First-principles data

Ge-I, zinc at an interstitial site (Zn_{i}), at the measured lattice, charge +1, spin 1/2, about Td symmetry, nucleus: Zn with 10 Ge at 2.56 to 2.88 Å, part of the defect and with the most spin by HSE06 (remark: probably depends on the cell's size; the isotropic part lacks core polarization) => principal ⁶⁷Zn hyperfine value (smallest in size) 853 MHz, principal ⁶⁷Zn hyperfine value (middle in size) 853 MHz, principal ⁶⁷Zn hyperfine value (largest in size) 853 MHz
wurtzite ZnO (#186), complex formed by a silver-on-zinc substitution and a silicon-on-zinc substitution (AgZn–SiZn), charge +2, spin 1/2, about C1 symmetry, nucleus: Zn with 4 O at 1.96 to 2.02 Å, 2.95 Å from the atom with the most spin by HSE06 (remark: the isotropic part lacks core polarization) => principal ⁶⁷Zn hyperfine value (smallest in size) -5.09 MHz, principal ⁶⁷Zn hyperfine value (middle in size) -5.30 MHz, principal ⁶⁷Zn hyperfine value (largest in size) -7.67 MHz